1. In replacing one Sn atom in isolated 1L puckered SnS: dielectric-dependent range-separated hybrid r2SCAN q_max (stable charge states) 1 e, smallest stable q (signed) -1 e
2. GaAl7N8 (space group Cm), Ru_Ga center, an ordered alloy: DD-RSH-CAM highest thermodynamically stable charge state 3 e, lowest value of q among the stable charge states -2 e
3. GeSi3 (space group P-4m2), Co on Si's site, an ordered alloy, on the 1c site with 4 Si neighbours at a mean 2.36 Å: DD-RSH-CAM (remark: a charge may not be stable; this method missed its lab check) highest thermodynamically stable charge state 1 e, lowest value of q among the stable charge states -2 e
4. HfO2 (space group Pca21), interstitial Si: DD-RSH-CAM (remark: a lower state may be missing; a further charge may be stable; this method missed its lab check) highest thermodynamically stable charge state 4 e
5. anatase (TiO2), Cu_i center: HSE06 hybrid DFT (remark: a further charge may be stable; a lower state may be missing; this method missed its lab check) highest thermodynamically stable charge state 3 e, lowest value of q among the stable charge states 0.00 e
6. 4H-SiC, Mn_i center: DD-RSH-CAM (remark: a lower state may be missing; a further charge may be stable; this method missed its lab check) highest thermodynamically stable charge state 2 e
7. 2H-MoS2, F_S center: DD-RSH-CAM (remark: this method missed its lab check) highest thermodynamically stable charge state 1 e
8. α-GeSe, Si_Se center: r2SCAN+rVV10 with HSE06 band edges (remark: a further charge may be stable) highest thermodynamically stable charge state 0.00 e, lowest value of q among the stable charge states -2 e
9. cuprite Cu2O, As_Cu center: r2SCAN with HSE06 band edges (remark: a further charge may be stable) highest thermodynamically stable charge state 1 e
10. Zn2SnO4 (space group P4122), Si on Zn's site, on the 4c site with 4 O neighbours at a mean 1.99 Å: r2SCAN with HSE06 band edges (remark: a further charge may be stable) highest thermodynamically stable charge state 2 e, lowest value of q among the stable charge states 0.00 e
11. zinc-blende GeSi (space group F-43m), vanadium (V, which isn't a vacancy) on Ge's site: r2SCAN with HSE06 band edges (remark: a further charge may be stable; this method missed its lab check) highest thermodynamically stable charge state 0.00 e, lowest value of q among the stable charge states -1 e
12. InAl7N8 (space group Cm), Mo_i center, an ordered alloy: r2SCAN with HSE06 band edges (remark: a lower state may be missing; a further charge may be stable) highest thermodynamically stable charge state 4 e, lowest value of q among the stable charge states 0.00 e
13. monoclinic ZrO2 (space group P21/c), interstitial Al: r2SCAN with HSE06 band edges (remark: a lower state may be missing; a further charge may be stable) highest thermodynamically stable charge state 3 e, lowest value of q among the stable charge states 0.00 e
14. PbZrO3 (space group Pbam), Al on Pb's site, on the 4h site with 8 O neighbours at a mean 2.73 Å: DD-RSH-CAM (remark: a lower state may be missing; a further charge may be stable; this method missed its lab check) highest thermodynamically stable charge state 1 e, lowest value of q among the stable charge states -1 e
15. HfZrO4 (space group P21), Mg_Zr center, an ordered alloy: r2SCAN with HSE06 band edges (remark: a further charge may be stable) highest thermodynamically stable charge state 0.00 e, lowest value of q among the stable charge states -2 e
16. BN (space group F-43m), W on B's site: DD-RSH-CAM highest thermodynamically stable charge state 3 e, lowest value of q among the stable charge states -1 e
17. alpha-Al2O3 (space group R-3c), interstitial Fe: DD-RSH-CAM (remark: a lower state may be missing; a charge may not be stable; the carriers may be the host's own; this method missed its lab check) highest thermodynamically stable charge state 5 e
18. diamond-cubic Ge, B_i center: DD-RSH-CAM (remark: a lower state may be missing; the guest may have taken a host atom's site; a further charge may be stable; this method missed its lab check) highest thermodynamically stable charge state 1 e
19. ferroelectric LiNbO3 (space group R3c), As_Nb center: HSE06 hybrid DFT (remark: the carriers may be the host's own; a charge may not be stable) highest thermodynamically stable charge state 4 e
20. zincblende AlP, H_i center: DD-RSH-CAM (remark: this method missed its lab check) highest thermodynamically stable charge state 1 e, lowest value of q among the stable charge states -1 e
21. cubic SrTiO3 (space group Pm-3m), interstitial Na: r2SCAN with HSE06 band edges (remark: a lower state may be missing) highest thermodynamically stable charge state 1 e, lowest value of q among the stable charge states 0.00 e
22. B-Ta2O5, Sr_Ta center: DD-RSH-CAM highest thermodynamically stable charge state 3 e, lowest value of q among the stable charge states -3 e
23. wurtzite BeO, Mg_i center: HSE06 hybrid DFT (remark: the carriers may be the host's own; a lower state may be missing; a further charge may be stable; this method missed its lab check) highest thermodynamically stable charge state 2 e
24. wurtzite AlN (space group P63mc), Ar_i center: DD-RSH-CAM (remark: the carriers may be the host's own; a lower state may be missing; this method missed its lab check) highest thermodynamically stable charge state 2 e, lowest value of q among the stable charge states 0.00 e
25. Si2ON2 (space group Cmc21), S on O's site: r2SCAN with HSE06 band edges highest thermodynamically stable charge state 1 e, lowest value of q among the stable charge states -2 e
26. InSb-I, Ru_i center: r2SCAN+rVV10 with HSE06 band edges (remark: a lower state may be missing; a further charge may be stable; the guest may have taken a host atom's site; this method missed its lab check) highest thermodynamically stable charge state 1 e
27. CuAu-ordered GaAlAs2 (space group P-4m2), interstitial Mo, an ordered alloy: HSE06 hybrid DFT (remark: a lower state may be missing; this method missed its lab check) highest thermodynamically stable charge state 2 e, lowest value of q among the stable charge states 0.00 e
28. Ta3N5 (space group Cmcm), O_i center: r2SCAN with HSE06 band edges (remark: a further charge may be stable; a lower state may be missing) highest thermodynamically stable charge state 0.00 e, lowest value of q among the stable charge states -2 e
29. Zn4SeS3 (space group P-43m), Sb_Se center, an ordered alloy: HSE06 hybrid DFT (remark: a further charge may be stable; a charge may not be stable; not checked against measurements) highest thermodynamically stable charge state 5 e
30. fluorite CeO2, Si_i center: r2SCAN with HSE06 band edges (remark: a lower state may be missing; a further charge may be stable) highest thermodynamically stable charge state 4 e, lowest value of q among the stable charge states 2 e
31. 2H-MoSe2, Re_Mo center: DD-RSH-CAM highest thermodynamically stable charge state 1 e
32. diamond cubic Si (space group Fd-3m), Rh on Si's site: HSE06 hybrid DFT highest thermodynamically stable charge state 1 e, lowest value of q among the stable charge states -1 e